Calculated properties

Task: estimate the r²SCAN result for Na3PS4 (sodium tetrathiophosphate) [Pmn21].
Answer: optical dielectric constant calculated with r2SCAN 3.18